CsMnUS4 [P21/m] by r2SCAN+rVV10 -> volume 26.2 Å³/atom
AgHf₂Sc₂ [No. 139] by r2SCAN meta-GGA -> permittivity at 633 nm (ε1) -6.6, permittivity at 633 nm (ε2) 16
AlCo₂YC [No. 63] by r2SCAN meta-GGA -> calculated band gap 0.00 eV
LuNa₃At₆ [No. 5] by r2SCAN+rVV10 -> mean Bader basin volume (Na) 10.3 Å³, mean Bader basin volume (Lu) 16.3 Å³, mean Bader basin volume (At) 57.8 Å³
C₁₁H₁₅N₃O₂ [No. 15] by r2SCAN+rVV10 -> distance to the next valence band 0.20 eV
ordered Cs₀.₅Li₀.₅ZnCl₃ [No. 15] by r2SCAN+rVV10 -> distance to the next valence band 0.01 eV
Rb2NiO2 [I4/mmm] by r2SCAN+U -> mean spins with what they induce (Ni) 2 μB
InAg₂BaTe₄ [No. 121] by r2SCAN+rVV10 -> interband ε2 (3 eV) 7.6, interband ε2 (5 eV) 9.1
Al₄Ca₂Sr [No. 71] by r2SCAN meta-GGA -> mean Bader charge (Sr) 1.30 e, mean Bader charge (Ca) 1.32 e, mean Bader charge (Al) -0.98 e
Bi2Ti2O7 [Fd-3m] by HSE06 hybrid DFT -> calculated band gap 3.90 eV; vs experiment: band gap 3.0 eV
SrMgVF6 [P-31c] by r2SCAN+U -> nearest neighbours (Mg–F) 1.99 Å, nearest neighbours (V–F) 2.08 Å, nearest neighbours (Sr–F) 2.44 Å
AlPb₂NaF₈ [No. 2] by r2SCAN meta-GGA -> distance to the next valence band 0.51 eV
KZnCrTe3 [P21/m] by r2SCAN+rVV10 -> electrons per atom (filled shells, K 3p) 6.0, band centre from the valence band top (filled shells, K 3p) -14.56 eV, electrons per atom (filled shells, Zn 3d) 10, band centre from the valence band top (filled shells, Zn 3d) -7.59 eV, electrons per atom (filled shells, Cr 3d) 4.8, band centre from the valence band top (filled shells, Cr 3d) -2.16 eV
Ga₅P₃Se₂S [No. 25] by r2SCAN meta-GGA -> electron density of states mass 0.27 m_e, effective density of conduction states at 300 K 3.5e+18 per cm³, distance to the next conduction band 0.21 eV, hole mass 0.99 m_e, hole density of states mass 2.0 m_e, effective density of valence states at 300 K 7.3e+19 per cm³
Ru₅Ta₄Hf [No. 123] by r2SCAN meta-GGA -> energy of formation -0.44 eV/atom
Ba5Te4S [Immm] by r2SCAN+rVV10 -> mean Bader basin volume (Ba) 29.5 Å³, mean Bader basin volume (Te) 55.0 Å³, mean Bader basin volume (S) 42.6 Å³